Calculated properties

r2SCAN+D3(BJ) predicts that tetragonal tellurium(II) iodide (P4$_{2}$/mnm) (lattice fixed to that of SeI$_{2}$) has an electron effective mass of 0.32 m₀.
DFT-PBEsol predicts that cubic SnTiO3 (Pm-3m) (on the lattice of PbTiO3) (remark: doubtful) has an electron effective mass of 0.64 m₀.
DFT (LDA) predicts that InGa2AlO6 (Cm) (at 12 GPa) has an electron effective mass of 0.24 m₀.
DFT-PBEsol predicts that YLuO3 (P3m1) has an electron effective mass of 0.80 m₀.
DFT (r2SCAN) gives orthorhombic TiP$_{2}$S$_{6}$ (Fdd2) (remark: doubtful) an electron effective mass of 2.30 m₀.
DFT-PBEsol gives RbNaMg2F6 (P4/mmm) an electron effective mass of 0.52 m₀.
PBE+D3(BJ) predicts that SnPtS4 (C2/m) (+3% uniaxial strain along [001], other dimensions held) has an electron effective mass of 0.60 m₀.
DFT-PBEsol gives tetragonal lead titanium zirconium oxide Pb$_{2}$TiZrO$_{6}$ (P4/mcc) (remark: doubtful) an electron effective mass of 0.83 m₀.